First-principles data

formula  space group  case  functional  remark  result
reidite (zirconium(IV) silicate)  I41/a  B incorporated on the Si sublattice, sublattice concentration 1/10  DFT-PBEsol  -  total spin magnetic moment of the cell 1 Bohr magnetons; maximum local spin moment 0.112 Bohr magnetons
CaLa2Cu3  P4/mmm  (110) surface, 10.0 Å film  DFT-r2SCAN  -  surface formation energy 0.8 J/m2
Co5Pt3Ni6  P3m1  -  optB86b-vdW  doubtful: it includes the strain energy of another functional's geometry  formation energy from the elements 0.1 eV atom⁻¹
Cu2ZnSiS4  Pmn21  Cd substituting for Zn, 1 in 4  DFT-HSE06  -  unit-cell edge length a 7.424 Å; unit-cell edge length b 6.490 Å; c lattice constant 6.182 Å; avg. dopant–NN distance (4 neighbors) 2.527 Å; atomic volume change ΔΩ/Ω0 1.593 %
filled skutterudite BaPt4Ge12  -  Ag incorporated on the Pt sublattice, sublattice concentration 1/8  PET-MAD-S 1.6 (machine-learned potential)  -  substitution energy E_sub 1.9 eV
ZnN6  P1  -  HISS  -  calculated largest spacing between adjacent energy levels near the Fermi level 5.890 eV; calculated E_LUMO − E_HOMO 5.890 eV
Ir3Co5Ni2  P3m1  -  DFT-PBEsol  -  DOS near EF (about ±0.4 eV) 1.210 states/eV per atom; spin polarisation of the electronic states near the Fermi level -28.41 %; maximum local spin moment 1.708 Bohr magnetons
TlInSe  -  (100)-cut slab, thickness ≈ 11 Å, indices referred to the ordered cell  DFT-PBEsol  -  WF 3.6 eV
BeCd4SSe4  R3m  -  PET-OMAD-S+D3(BJ) (machine-learned potential)  -  elastic constant C44 14.37 GPa; Poisson's ratio νH in the Hill approximation 0.376; polycrystalline P-wave velocity 3.867 km/s; polycrystalline shear wave velocity 1.726 km/s; Debye temperature derived from elastic moduli 200.1 K
Al2BP2As  I-4m2  (100) surface, 3.6 Å film  HSE06@PBE  -  ionisation energy 5.6 eV
(010)-oriented ordered Ba0.2Sr0.8O surface  C2/m  7.3 Å thick film  DFT-r2SCAN  -  calculated direct band gap 2.197 eV
Pd2NiAg3Sn2  Pm  Li incorporated on the Pd sublattice (site 2 of 2), sublattice concentration 1/8  DFT-HSE06  -  substitution energy E_sub 0.0 eV